Relaxed structures from a DFT study of the reaction SiH3N(CH3)2* → SiH2N(CH3)2* + H* on Si-terminated TaSi2(10-12) precovered with 6.5 I per nm²

They can include metastable forms and reference structures, such as a clean host or a free molecule. Learned potentials proposed many of the starting structures, and made any amorphous part.

A slab (I10Si60Ta27), relaxed in rev-vdW-DF2 with the first 45 atoms held:
97
Lattice="14.3049 0 0 -4.6427 10.6756 0 0 0 27.5" pbc="T T F"
Si 10.787 1.638 6
Si 6.519 2.264 6.038
Si -0.298 5.197 6
Si 9.74 5.822 6.038
Si 2.923 8.755 6
Si -1.344 9.381 6.038
Si 13.721 0.529 6.488
Si 2.636 4.087 6.488
Si 5.857 7.646 6.488
Ta 8.317 0.564 6.88
Si 4.068 1.101 6.86
Ta 11.538 4.123 6.88
Si 7.289 4.66 6.86
Ta 0.454 7.681 6.88
Si 10.509 8.218 6.86
Ta 0.257 3.004 7.31
Ta 3.478 6.563 7.31
Ta 6.698 10.121 7.31
Ta 1.67 0.107 7.74
Ta 4.891 3.665 7.74
Ta 8.112 7.224 7.74
Si 9.069 3.049 7.759
Si -2.015 6.607 7.759
Si 1.205 10.166 7.759
Si 12.182 1.921 8.132
Si 1.098 5.48 8.132
Si 4.319 9.038 8.132
Si 6.761 2.045 8.581
Si 2.493 2.671 8.62
Si 9.981 5.604 8.581
Si 5.714 6.229 8.62
Si -1.103 9.162 8.581
Si 8.935 9.788 8.62
Si 9.695 0.936 9.069
Si -1.389 4.494 9.069
Si 1.831 8.053 9.069
Si 0.042 1.508 9.442
Si 3.263 5.067 9.442
Si 6.483 8.625 9.442
Ta 4.291 0.971 9.461
Ta 7.512 4.53 9.461
Ta 10.733 8.088 9.461
Ta 10.536 3.411 9.891
Ta -0.548 6.97 9.891
Ta 2.672 10.528 9.891
Ta 11.952 0.531 10.282
Si 5.064 3.433 10.319
Ta 0.87 4.083 10.283
Si 8.281 7.021 10.31
Ta 4.09 7.65 10.279
Si -2.792 10.574 10.328
Si 8.188 2.302 10.692
Si 11.413 5.869 10.71
Si 0.33 9.456 10.697
Si 1.697 6.654 11.139
Si 12.773 3.104 11.171
Si 5.873 6.008 11.242
Si 9.12 9.589 11.249
Si 4.911 10.22 11.153
Si 2.676 2.435 11.257
Si 8.94 4.952 11.717
Si -2.158 8.481 11.72
Si 5.706 1.331 11.78
Ta 0.27 1.437 11.976
Ta 3.479 4.986 11.977
Ta 6.707 8.555 11.965
Si 10.426 1.883 12.201
Si -0.653 5.442 12.22
Si 2.536 9.008 12.177
Ta 3.387 0.223 12.426
Ta 6.6 3.805 12.362
Ta 9.777 7.39 12.392
Ta 0.108 7.997 12.806
Si 12.193 0.326 12.909
Ta 7.986 0.889 12.864
Si 1.124 3.882 12.907
Ta 11.185 4.434 12.925
Si 4.313 7.437 12.903
Si 4.242 2.821 13.104
Si 7.428 6.376 13.083
Si -3.643 9.944 13.136
Si -2.232 6.762 13.494
Si 8.925 3.217 13.55
Si 13.011 2.675 13.736
Si 1.926 6.295 13.713
Si 5.081 9.725 13.72
Si 1.175 10.217 13.784
I 3.394 1.502 15.12
I 6.575 5.073 15.092
I 9.566 8.661 15.081
I -1.02 7.695 15.48
I 8.426 1.782 15.636
I 10.845 4.731 15.761
I -0.663 2.037 16.112
I 2.416 5.604 16.112
I 5.717 9.109 16.107
I 1.65 9.725 16.298
